DFT results

Task: estimate the DFT (r2SCAN) result for Lu2Sc2Cu4O4SeS3 [I4mm, No. 107] (remark: doubtful: the cell and its end members may not have kept one structure).
Answer: LuScCu2O2Se2–LuScCu2O2S2 mixing energy (P4mm endmembers as reference) 3.820 meV per atom

Task: estimate the DFT (r2SCAN) result for Lu2Sc2Cu4O4Se3S [I4mm, No. 107] (remark: doubtful: the cell and its end members may not have kept one structure).
Answer: LuScCu2O2Se2–LuScCu2O2S2 mixing energy (P4mm endmembers as reference) 3.362 meV per atom